Calculated properties

compound & space group & case & theory & remark & hole mass (harmonic mean over directions) [m_e] \\
\hline
Sc$_{3}$BiS$_{2}$Se$_{2}$Te$_{2}$ & - & two-dimensional (2D) nanosheet & DFT (PBEsol) & doubtful & 0.254 \\
Mg3ZnSi4N8 & P1 & - & optB88-vdW & - & 1.194 \\